A C atom (bonded to 3 C and La; one of 3 alike) of gaseous tris(isopropylcyclopentadienyl)lanthanum (La(iPrCp)3) (isolated, in vacuum) was studied in RPBE ΔSCF on r²SCAN+rVV10 geometries (remark: its lab check passed, but lacked some of these elements), where its core-level C 1s binding energy (from the vacuum level, calibrated to one measured line) equals 289.29 eV and its core-level C 1s binding-energy shift (relative to C bonded to 4 H in gaseous CH4) equals -1.55 eV. Within r²SCAN with a full core hole, the O atom (of those within 4 Å) whose 1s level changes most at an O vacancy (charge +2) in amorphous In-Ga oxide (In:Ga = 1:1) (remark: such values missed their lab check; a learned potential made the glass; some sites include a lasting rearrangement of the glass) is found to have a centroid of the O K-edge absorption (over 528 to 548 eV, with 1 eV broadening, calibrated to ZnO's measured peak, mean over 16 sites) of 538.53 eV, a centroid of the O K-edge absorption (over 528 to 548 eV, with 1 eV broadening, calibrated to ZnO's measured peak, lowest of 16 sites) of 538.05 eV, a centroid of the O K-edge absorption (over 528 to 548 eV, with 1 eV broadening, calibrated to ZnO's measured peak, highest of 16 sites) of 539.25 eV, a scatter (1σ) of the centroid of the O K-edge absorption (over 16 sites) of 0.31 eV, a centroid of the O K-edge absorption (over 528 to 548 eV, with 1 eV broadening, calibrated to ZnO's measured peak, mean over the 4 sites where it's bonded to 2 In and 1 Ga) of 538.42 eV and a centroid of the O K-edge absorption (over 528 to 548 eV, with 1 eV broadening, calibrated to ZnO's measured peak, mean over the 6 sites where it's bonded to 1 In and 2 Ga) of 538.82 eV. Within r²SCAN with a full core hole, an O atom (neighbours Ga at 1.91 Å (which has 5 O), Zn at 1.94 Å (4 O), In at 2.02 Å (5 O)) in amorphous In-Ga-Zn oxide (In:Ga:Zn = 1:3:2) (defect-free, quenched sample 1, 1 eV broadening, energy scale calibrated to ZnO's measured peak) (remark: such values missed their lab check; a learned potential made the glass) is found to have an onset of the O K-edge absorption (where the cross-section reaches 0.25 Mb) of 531.13 eV, a centroid of the O K-edge absorption (over 528 to 548 eV) of 538.77 eV, a peak energy of the O K-edge absorption (1st of 2 peaks) of 534.9 eV and a peak energy of the O K-edge absorption (2nd of 2 peaks) of 539.6 eV. A surface Zn atom (bonded to 4 O; 1.3 Å below the adsorbate-free surface's top heavy atom; one of 2 alike) beside intact adsorbed EtOH on hydroxylated w-ZnO(0001) with a bridging OH coverage of 5.6 nm⁻² (areal coverage of 0.92 per square nanometer) was studied in HSE06 ΔSCF on r²SCAN+rVV10 geometries (remark: the slab has an unscreened polarization field; the slab's own field lowers the top's lines by roughly 0.2 eV against the substrate's; at best metastable, as a reacted form is lower; a bond of the surface opens), where its core-level Zn 2p3/2 binding-energy shift (relative to the substrate's own line) equals 0.55 eV. one Se atom on free-standing graphene with a six-atom hole (one ring) (in its as-landed position) was studied in HSE06-D3(BJ) on r²SCAN+rVV10 geometries, where its size of the largest atomic moment that opposes the main one (in its PAW sphere) equals 0.57 μB and its size of the largest atomic moment (in its PAW sphere) equals 0.57 μB. Within hybrid DFT (HSE06), Pt5TlAs in P4/mmm (structure optimized with r2SCAN) is found to have a ballistic conductance per area (across the (001) plane) of 0.194 ×10¹⁵ S/m², a ballistic conductance per area (across the (100) plane) of 0.143 ×10¹⁵ S/m², a ballistic conductance per area (across the (110) plane) of 0.148 ×10¹⁵ S/m², a ballistic conductance per area (across the (101) plane) of 0.157 ×10¹⁵ S/m² and a ballistic conductance per area (across the (111) plane) of 0.154 ×10¹⁵ S/m². Within transition-state theory on CCSD(T)//PBE0-D3(BJ), the gas-phase reaction MoMe6 + H2O → MoMe5(OH) + CH4 (remark: not checked against measurements; the barrier from the reactants' complex may be much higher) is found to have a log10 of the rate per molecule in s⁻¹ under 100 Pa of the co-reactant (200 °C) of -4.8, a log10 of the rate per molecule in s⁻¹ under 100 Pa of the co-reactant (300 °C) of -3.6 and a log10 of the rate per molecule in s⁻¹ under 100 Pa of the co-reactant (400 °C) of -2.7. The reaction HfCl4 → HfCl3* + Cl* (dissociative adsorption) on bare amorphous Al2O3 (1.11 nm² cell) was studied in rev-vdW-DF2//r²SCAN+rVV10 (remark: not checked against measurements; one patch of a glass that a learned potential made), where its adsorption energy before reaction (negative if bound) equals -2.85 eV and its reaction energy (from the separated reactants to the product) equals -2.99 eV. the acid dissociation [TeO(OH)2(H2O)] ⇌ [TeO2(OH)]⁻ + H2O + H⁺ in aqueous solution was studied in ωB97M-V/SMD//B3LYP-D4 with no outer waters and a literature proton hydration energy (remark: this method missed its lab check; the method's mean absolute error on like measurements is 4.1 log units), where its pKa at 25 °C equals 6.8 and its standard Gibbs energy of reaction at 25 °C equals 38.7 kJ/mol. Within LAK on r²SCAN geometries, an O atom (bonded to 1 In, 1 Ga and 1 Zn; 3.18 Å from the defect) at an O vacancy holding one H (charge +1; as H on metal; the missing O was bonded to 1 In, 1 Ga and 2 Zn; nearest metals Zn at 1.9 Å, Zn at 2.0 Å, Ga at 2.9 Å, Ga at 3.0 Å and In at 3.7 Å) in amorphous mixed oxide of indium, gallium and zinc in the atomic proportions 4:2:3 (remark: such values missed their lab check; a learned potential made the glass; includes a lasting rearrangement of the glass) is found to have a quadrupole coupling C_Q of ¹⁷O of 5.52 MHz. *CH3CH2CH3 → *CH3CH2CH2 + *H on the Hf/N-terminated HfN(100) facet was studied in rev-vdW-DF2 (remark: the program warned about an electronic state), where its C-H distance in the transition state (breaking bond) equals 1.60 Å, its magnitude of the transition state's imaginary frequency (rigid slab) equals 1104 cm-1, its net Bader charge on the adsorbate in the transition state equals -0.61 e and its zero-point correction to the forward barrier equals -0.18 eV. a Pca2_1 ZrO2 (001) slab in vacuum (8 cation layers) (polar axis ∥ c, 2 (O → 2 F)/27 Å² on each face, +/− faces defined by as-cut P) was studied in r²SCAN+rVV10 (remark: not checked against measurements; the film left that phase as it relaxed, and what it became depends on the search), where its mean bond length of F bound to 2 cations (at the polarization's negative face) equals 2.12 Å, its mean Bader charge of F bound to 2 cations (at the polarization's negative face) equals -0.75 e, its mean bond length of O bound to 3 cations (at the polarization's negative face) equals 2.08 Å and its mean Bader charge of O bound to 3 cations (at the polarization's negative face) equals -1.29 e. The reaction O-[C3H9Si]* + Ir(acac)3 → O-Ir(acac)2* + [C3H9Si]acac (Ir(acac)3 = tris(acetylacetonato)iridium) at a full inhibitor layer of (dimethylamino)trimethylsilane (bound by SiMe3(NMe2) + H* → SiC3H9* + C2H7N; 2.8 per nm²) on amorphous SiO2 surface with an OH density of 4.1 nm⁻² (1.45 nm² periodic slab model) was studied in optB88-vdW//r²SCAN+rVV10 (remark: not checked against measurements; crowded by its periodic images; from a constrained structure, not a true saddle; one patch of a glass that a learned potential made; the slab has a lower form), where its activation barrier (from the adsorbed state) equals 4.98 eV. the vapor-phase elimination of atomic Br from CdBr2 to give CdBr was studied in B2GP-PLYP-D3(BJ)//ωB97X-D3(BJ) (remark: not checked against measurements), where its bond dissociation energy at 0 K equals 3.36 eV. The reaction Si-CH3 + HF → Si-F + CH4 of one molecule with one Si-CH3 bond in organosilicate glass (SiCOH) with one methyl group to each Si (modelled as Si22C22O33H66) (at one 1.85 Å bond picked for a low product, with the attacked Si bonded to 3 O and 1 C, and the leaving C to 3 H and 1 Si at angles of 110°, 110° and 113° to the bond) was studied in r²SCAN on r²SCAN+rVV10 geometries (remark: not checked against measurements; the glass is a bond-switching model), where its energy of the molecule beside the bond before it reacts (relative to the free gas and the empty glass) equals -0.22 eV. the reaction SO2F(g) + e⁻ → SO2⁺(g) + F(g) + 2e⁻ was studied in ωB97M-V//ωB97X-D3(BJ) (remark: not checked against measurements), where its thermochemical threshold energy at 0 K equals 14.15 eV. Within LAK + Landauer transport, Ti at a symmetric tilt GB (Σ11, GB plane (332), rotation axis [1-10]) in Mo (bcc) (on Mo sites, solute coverage 4.3 atoms/nm²) (remark: the same calculation in r2SCAN missed its lab check on pure metals' clean boundaries; the solute hardly binds there; the solute's site lies off the boundary plane; may not be converged) is found to have a specific resistance added to the clean boundary's of -0.023 fΩ m², a specific resistance of 0.934 fΩ m², a mean electron reflection probability of 51.9 % and a Landauer conductance per area of 0.5562 ×10¹⁵ S/m². the sublimation In2(C7H17N2O)2(Me)4(s) → In2(C7H17N2O)2(Me)4(g) (C7H17N2O has SMILES CN(C)CC([O-])CN(C)C) (molecular crystal, space group P-1, 1 formula unit per primitive cell, an ordered model of a disordered crystal) was studied in PBE0-D4//rev-vdW-DF2 (remark: the same calculation in rev-vdW-DF2 missed its lab check on differences between like compounds), where its static sublimation energy (no vibrations) equals 117.1 kJ/mol, its sublimation enthalpy at 298 K equals 114.9 kJ/mol and its D4 dispersion part of the static sublimation energy equals 138.9 kJ/mol. Within PBEsol on r²SCAN+rVV10 geometries, anatase TiO2 with 1 Mg for Ti and 1 O vacancy in 8 formula units (lowest arrangement found, stress-free, space group Cm, the ideal anatase cell's axes a ≤ b) (remark: this method missed its lab check; the anatase cell is probably only metastable) is found to have an optical permittivity along a of 5.91, an optical permittivity along b of 5.28 and an optical permittivity along c of 5.49. Ru adatom at a close-packed Rh(100) step was studied in DFT (PBEsol) (remark: functionals disagree on its spin), where its distance to the nearest Rh atom (at the step's foot) equals 2.46 Å, its Bader charge (at the step's foot) equals 0.18 e and its magnitude of its Hirshfeld spin moment (at the step's foot) equals 0.57 μB. SiCl3OC(CH3)(CHC(CH3)(O))(ads) → SiCl2OC(CH3)(CHC(CH3)(O))(ads) + Cl(ads) on CoSi2(111) (Si-terminated) was studied in r²SCAN+rVV10//rev-vdW-DF2 (remark: the same calculation in rev-vdW-DF2 missed its lab check; a lower, chelated state may have been missed), where its activation barrier from the adsorbed reactant equals 1.18 eV. wurtzite GaN with Sr on 16.7% of the cation sites and Ge on 16.7% of the cation sites (stress-free, one quasi-random Ga32Sr8Ge8N48 cell, single domain) was studied in r²SCAN+rVV10 (remark: not checked against measurements; linear only in small strains; functionals disagree widely), where its piezoelectric constant e33 equals -0.79 C/m². Within transition-state theory on RPBE//r²SCAN+rVV10, the reaction SiH4(g) → SiH3* + H* (dissociative adsorption; SiH3 goes to the N atom and H to the In atom) at two bonded surface atoms (bare In and bare N) on clean InN(10-10) surface (1.61 nm² simulation cell) (remark: r2SCAN+rVV10 missed its lab check on barriers) is found to have a log10 of the rate of crossing the barrier in s⁻¹ (from the gas at 1 Torr, per free site, 400 °C) of 0.4, a log10 of the rate of crossing the barrier in s⁻¹ (from the gas at 1 Torr, per free site, 550 °C) of 0.9 and a log10 of the rate of crossing the barrier in s⁻¹ (from the gas at 1 Torr, per free site, 700 °C) of 1.3. Cu_Zr point defect in suspended monolayer 1T-ZrS2 was studied in r²SCAN+rVV10 (remark: a further charge may be stable), where its most stable charge with Fermi level in mid gap equals -1 e.